Crystal, Space group, Case, experiment, Method, Remark, Result
SnSiO4, Cmmm, +1.6% biaxial strain in the (100) plane, -, rigid-ion Morse (force field), -, strain energy 6.409 meV per atom; average in-plane stress (tensile positive) 6.228 GPa
NiMn2S4, Fd-3m, -, -, PBE, -, ρ 4.447 g/cm^3; mean nearest-neighbour distance 2.226 angstrom; unit-cell parameter a 9.607 angstrom; mean S-site bond distance (CN = 4) 2.305 angstrom
Ag₅CuBi₂, Pm, -, -, PBEsol, -, mean Bi-site bond distance (CN = 12) 3.063 angstrom
GdOs₃Pb₂, P6/mmm, pressure: 3 GPa, -, MACE-MPA-0 (machine-learned potential), -, cell volume per atom 20 Å3/atom
rutile ruthenium oxide, -, "+1% uniaxial deformation along [001], cell otherwise fixed", -, optB88-vdW, -, lowest q = 0 optical phonon frequency ν_opt (minus sign if imaginary) 169.8 cm^-1
orthorhombic silicon disulfide, -, -, -, LDA, -, hole effective mass (harmonic mean over directions) 1.463 mₑ
ScBi₂FeO₆, R3, +1% equibiaxial strain in (0001), -, PBEsol, not the ground state; doubtful, hole effective mass (harmonic mean over directions) 3.320 mₑ
ZrTi3Si4, Cc, +1.5% biaxial strain in the (001) plane, -, PBEsol, -, electronic density of states near the Fermi level (within about 0.4 eV) 0.430 states/eV per atom
K2Cu2SeTe, P4mm, -, -, r2SCAN, -, ρ 4.559 g/cm^3; mean nearest-neighbour distance 2.862 angstrom; unit-cell parameter a 4.447 angstrom; c-axis lattice parameter 7.588 angstrom; mean K-site bond distance (CN = 9) 3.388 angstrom
zirconium monosilicide (ZrSi), P6₃/mmc, "biaxially strained by +1.6% in the (0001) plane, cell otherwise fixed", -, PBEsol, -, strain energy 6.703 meV per atom; average in-plane stress (tensile positive) 3.309 GPa
MnCo, Pm-3m, -, -, r2SCAN, -, c12 144.6 GPa; c44 136.2 GPa; largest atomic spin magnetic moment 3.084 Bohr magnetons; ν (Hill average) 0.264; longitudinal sound velocity v_l (polycrystalline) 6.543 km s⁻¹; transverse sound velocity v_t of the polycrystalline aggregate 3.707 km s⁻¹
L12 LaSn3, Pm-3m, -, -, TPSS, without LO-TO splitting, highest optical phonon frequency at Γ 147 cm^-1
CaAu2Se4, I41/a, -, -, PBEsol, doubtful: it includes the strain energy of another functional's geometry, formation energy per atom -0.6 eV per atom
Ge₅SiN₈, Pm, "+1% uniaxial deformation along [010], cell otherwise fixed", -, MACE-MPA-0 (machine-learned potential), -, strain energy 1.413 meV per atom; uniaxial stress σ (positive in tension) 3.651 GPa
mercury dichloride (HgCl₂), R-3m, -, HgCl2 (Pnma): band gap = 4.4 eV, HSE06@PBE, -, calculated lowest direct bandgap 3.389 eV
cubic perovskite lead titanium oxide, -, optimization started from an orthorhombic Pmmm cell, -, HSE06, -, calculated energy gap 2.7 eV